Calculated properties

r2SCAN gives Ta7Fe17Al8 (Fm-3m) a bulk modulus B of 233 GPa.

LDA gives orthorhombic As5K2LiSi4Te2 (Cmc21, orthorhombic) a bulk modulus B of 34 GPa.

r2SCAN gives rhombohedral IrLa2Te (R-3m, rhombohedral) a bulk modulus B of 67 GPa.

r2SCAN predicts that hexagonal Se6Ta2VW (P6322, hexagonal) has a bulk modulus B of 76 GPa.

r2SCAN gives Li4Y2Zr3N7 (P-3m1) a bulk modulus B of 161 GPa.

PBEsol gives rhombohedral Ca2Lu3N4 (R-3m, rhombohedral) a bulk modulus B of 85 GPa.

r2SCAN predicts that CaIr6Si4 (P-6m2) has a bulk modulus B of 247 GPa.

r2SCAN gives LiMg2AlS4 (I-42m) a bulk modulus B of 54 GPa.

r2SCAN gives B-tantalum(V) oxide a bulk modulus B of 139 GPa.

r2SCAN+rVV10 predicts that monoclinic KNbSe2 (Cm, monoclinic) has a bulk modulus B of 56 GPa.

r2SCAN+rVV10 gives KBaHgAs (F-43m) a bulk modulus B of 31 GPa.

r2SCAN predicts that trigonal Co2CuHf2MgSb3 (P3m1, trigonal) has a bulk modulus B of 120 GPa.